Calculated properties

## rhombohedral FrAcSe2 (R-3m)
r2SCAN with spin–orbit coupling results
energy separation of the spin-split valence bands: 0.00 meV
α (VB spin splitting): 0.00 eV Å
spin-orbit-induced spin splitting in the conduction band: 0.00 meV
coefficient α of the linear-in-k spin splitting in the conduction band: 0.00 eV Å

## cubic Zr6Sn2C (Fm-3m), 119Sn Mössbauer spectrum
r2SCAN results
Sn IS vs. CaSnO3 or SnO2: 1.47 mm/s
quadrupolar splitting for Sn: 0.00 mm/s

## monoclinic CrPd2Au6 (C2/m)
r2SCAN results
nearest-neighbour Cr–Au distance: 2.80 angstrom
nearest-neighbour Pd–Au distance: 2.82 angstrom
closest Au–Au contact distance: 2.84 angstrom

## orthorhombic Mg8Ni2In3 (Cmmm)
r2SCAN results
unscreened free-carrier plasma energy ħω_p: 5.06 eV
lowest unscreened intraband plasma energy over electric-field directions: 3.66 eV
lowest plasmon energy: 11.57 eV
localised surface plasmon Q factor (−ε_1/ε_2) for 633 nm light: 0.55
solar-weighted absorptance of an optically thick sample: 26 %
daylight transmission at 10 nm thickness: 20 %

## orthorhombic Sm3Co6Sn5 (Immm), 119Sn Mössbauer spectrum
r2SCAN results
mean isomer shift δ with respect to CaSnO3 or SnO2: 1.74 mm/s

## cubic SrPtGe (P2_13)
r2SCAN results
remark: metallic, and in good metals electrons carry most of the heat
κ_el at room temperature from the Wiedemann–Franz relation: 25 W/m-K
Pugh's ductility index (B/G): 3.52
longitudinal speed of sound: 3.65 km s⁻¹
transverse acoustic velocity: 1.66 km s⁻¹
Debye-averaged speed of sound: 1.87 km s⁻¹
Debye temperature (Θ_D): 192 K
minimal lattice thermal conductivity (k_min): 0.46 W/m-K

## orthorhombic Na2PHS4 (Pmn2_1)
r2SCAN+rVV10 results
valence-band separation E_v1 − E_v2: 0.00 eV

## rhombohedral IrSe2F (R3m)
r2SCAN shifted to the HSE06 gap with spin–orbit coupling results
calculated absorption onset energy minus bandgap: 0.27 eV
direct-transition absorption onset at α = 10 × 10⁴ cm⁻¹: 2.44 eV
589 nm absorption coefficient due to k-conserving transitions: 0.00 per μm
theoretical maximum power conversion efficiency of a 0.5 μm thick solar cell from direct absorption: 15.0 %

## orthorhombic La4PtGa3 (Pmm2)
r2SCAN results
DOS at E_F with SOC: 0.82 per eV per atom

## tetragonal RbLaCu2F8 (I422)
r2SCAN results
enthalpy of formation: -2.91 eV per atom

## tetragonal Ca2Pd4AuSb3 (P-4m2)
r2SCAN results
calculated E_g (with SOC): 0.00 eV

## NbVF6 (P-1)
r2SCAN+U results
average volume per atom: 14.5 A^3/atom

## monoclinic Mg3In7 (C2/m)
r2SCAN results
C11: 56.8 GPa
C12: 38.0 GPa
C13: 39.8 GPa
C22: 59.3 GPa
C23: 38.5 GPa
C33: 61.2 GPa

## orthorhombic La2Zn3Si6 (Cmcm)
r2SCAN results
perceptual lightness L*: 78
color coordinate a*: 1
CIELAB yellow-blue coordinate b*: -4
C*: 4

## rhombohedral Na2LiAlH6 (R-3)
HSE06 results
calculated band gap: 4.04 eV

## monoclinic MnNi2 (C2/m)
r2SCAN results
Mn-3d N(E_F) per eV per Mn atom: 0.23
Ni-3d N(E_F) per eV per Ni atom: 0.46

## Mg2Ir2Al (Immm)
r2SCAN results
ħω_p: 4.41 eV
rms electron group velocity at E_F: 6.14 ×10⁵ m/s
interconnect figure of merit ρλ: 16.7 ×10⁻¹⁶ Ω m²
smallest intraband plasma frequency: 3.51 eV
maximum plasma frequency: 5.45 eV
ρλ product along the best axis: 13.1 ×10⁻¹⁶ Ω m²

## hexagonal TaV5 (P6_3/mmc)
r2SCAN results
resistivity–mean free path product along the worst axis: 17.6 ×10⁻¹⁶ Ω m²

## trigonal CaPuPd2P2 (P-3m1)
r2SCAN results
Pu-site μ_spin magnitude (incl. SOC): 4.49 μ_B

## monoclinic Na2PbTcCl8 (P2/m)
r2SCAN+rVV10 results
electron band mass: 34.00 m_0

## trigonal V2(OH)2BrCl (P3m1)
r2SCAN+U+rVV10 results
EFG tensor eigenvalue V_zz for Br: 11.7 ×10²¹ V/m²
Br-site field-gradient asymmetry parameter: 0.09
magnitude of the Br quadrupole coupling constant: 87.1 MHz
highest-frequency Br NQR line: 43.6 MHz
EFG tensor eigenvalue V_zz for Cl: 1.91 ×10²¹ V/m²
Cl-site field-gradient asymmetry parameter: 0.26

## orthorhombic Yb2O2(CO3) (Cmcm)
r2SCAN results
O 2p orbital occupancy per atom: 4.8
centroid of the occupied O 2p PDOS (E_VBM = 0): -3.14 eV

## tetragonal ordered Fe3Ge0.5Si0.5 (P4/mmm)
r2SCAN results
resistivity–mean free path product along the worst axis: 11.3 ×10⁻¹⁶ Ω m²
current spin polarisation P: 73 %

## VCr3 (Cmcm)
r2SCAN results
enthalpy of formation: 0.03 eV per atom